Simulation summary

- C14 HfAl2 (space group P63/mmc), (0001) surface, ending in 3 Al over Hf: r2SCAN work function 4.25 eV
- Ti3B4(101) (space group Immm, orthorhombic), terminated by a half layer of B, with Ti beneath: r2SCAN work function 4.16 eV
- PtBaAsO6(0001) (space group P312, trigonal), terminated by a half layer of Ba, with 3 O beneath: r2SCAN work function 2.99 eV
- RuO3 (space group P6322), (10-10) surface, ending in half a plane of O over RuO2: r2SCAN work function 7.03 eV
- TbIrIn (space group P-62m), (0001) surface, ending in Ir2In3 over Tb3Ir: r2SCAN work function 4.20 eV
- Al4ScY3(001) (space group P4/mmm, tetragonal), Y-terminated, with Al and Sc beneath: r2SCAN work function 3.45 eV
- TaY4N5(001) (space group I4, tetragonal), Ta-terminated, with Y4N4 beneath: r2SCAN work function 2.35 eV
- AlNiHf(10-10) (space group P-62m, hexagonal), Hf-terminated, with Ni beneath: r2SCAN work function 3.94 eV
- Al3La2Ge4(010) (space group Cmce, orthorhombic), terminated by a half layer of Al, with Ge beneath: r2SCAN work function 4.37 eV
- Sr3Mg2In (space group P-3m1), (0001) surface, ending in Mg over Sr and Mg: r2SCAN work function 3.08 eV
- SnIn5Mg6(123) (space group Immm, orthorhombic), SnIn5Mg6-terminated, with SnIn5Mg6 beneath: r2SCAN work function 3.83 eV
- L21 InAu2Sm(111), In-terminated, with Au beneath: r2SCAN work function 4.42 eV
- lambda-Fe2Mo(0001), Mo-terminated, with Fe beneath: r2SCAN work function 4.38 eV
- InPt4La(111) (space group F-43m, cubic), terminated by a half layer of In, with 3 Pt beneath: r2SCAN work function 4.44 eV
- HgBiN(011) (space group P-1, triclinic), terminated by Bi (out of BiHg), with Hg beneath: r2SCAN+rVV10 work function 4.08 eV
- MnZrGe(001) (space group Pnma, orthorhombic), Ge-terminated, with Zr beneath: r2SCAN work function 3.79 eV